## W [Im-3m], periodically ordered alloy containing 1 Cd_W per 16 W lattice sites, W₁₅Cd (Pm-3m), neutral cell, [100] uniaxial tension with lateral and shear stresses relaxed
RPBE results
remark: not checked against measurements; earlier instabilities weren't tested
ideal tensile strength (first peak of the true stress): 20.0 GPa
engineering tensile strain at the peak stress: 16.4 %
change in the ideal tensile strength from the pure host's: -26.9 %

## ZrO₂ [P2₁/c], baddeleyite lattice, a < b < c, β = 99°, stretched along [100], other σij = 0
DFT-PBEsol results
remark: the same calculation in r2SCAN missed its lab check; the functionals may not fail in the same way; the crystal gives way abruptly
ideal tensile strength (first peak of the true stress): 25.5 GPa

## CaO [Fm-3m], under [111] uniaxial tensile stress
RPBE results
remark: the same calculation in r2SCAN missed its lab check; in r2SCAN an instability sets in before the peak
ideal tensile strength (first peak of the true stress): 44.7 GPa

## AlAs [F-43m], uniaxial tension along [111] superimposed on a constant hydrostatic pressure of 8 GPa, other stress components relaxed, stress and strain relative to the hydrostatic state
DFT-r2SCAN results
remark: not checked against measurements
ideal tensile strength (first peak of the true stress): 24.7 GPa
engineering tensile strain at the peak stress: 22.5 %

## Mg substituting for Cu at the Σ5 (210)[001] symmetric tilt grain boundary in fcc Cu, one Mg atom per 0.14 nm² of boundary, pulled along its normal at 0 K with the lateral lattice held, 30-site bicrystal 3.6 Å across at its narrowest with boundaries 12 Å apart
DFT-PBEsol results
remark: not checked against measurements; usually a few % past an instability
ideal tensile strength (the highest normal stress): 13.4 GPa

## Ru₂Al₃ [I4/mmm], Os₂Al₃-type, uniaxial tension along [110], other stress components relaxed
RPBE results
remark: the same calculation in r2SCAN missed its lab check; in r2SCAN an instability sets in before the peak
ideal tensile strength (first peak of the true stress): 29.3 GPa

## a perfect crystal of hcp Ru, pulled normal to (21-30) at 0 K with the lateral lattice held and no shear, in its smallest cell, which allows no slip
DFT-PBEsol results
remark: not checked against measurements
ideal tensile strength (the highest normal stress): 48.1 GPa

## BeO [P63mc], wurtzite structure, in tension along [0001], other stresses relaxed
HSE06 on r2SCAN geometries results
remark: the same calculation in r2SCAN missed its lab check
ideal tensile strength (estimated at r2SCAN's peak strain): 32.6 GPa

## SiC [P6₃mc], wurtzite phase, under uniaxial tensile stress in the [2-1-10] direction
HSE06 on r2SCAN geometries results
remark: the same calculation in r2SCAN missed its lab check
ideal tensile strength (estimated at r2SCAN's peak strain): 64.5 GPa

## CoSi2 [Fm-3m], fluorite-type structure, in tension along [211], other stresses relaxed
RPBE results
remark: the same calculation in r2SCAN missed its lab check; in r2SCAN an instability sets in before the peak
ideal tensile strength (first peak of the true stress): 26.4 GPa

## Ge [Fd-3m], periodically ordered alloy containing 1 Sb_Ge per 16 Ge lattice sites, neutral Ge₁₅Sb supercell, space group R3m, uniaxial tension along [111], all other stress components relaxed
RPBE results
remark: not checked against measurements; earlier instabilities weren't tested
ideal tensile strength (first peak of the true stress): 9.24 GPa
engineering tensile strain at the peak stress: 17.5 %
change in the ideal tensile strength from the pure host's: -15.2 %

## RuSi [Pm-3m], uniaxial tension along [111] superimposed on a constant hydrostatic pressure of 4 GPa, other stress components relaxed, stress and strain relative to the hydrostatic state
DFT-PBEsol results
remark: not checked against measurements; in r2SCAN an instability sets in before the peak
ideal tensile strength (first peak of the true stress): 23.9 GPa
engineering tensile strain at the peak stress: 27.5 %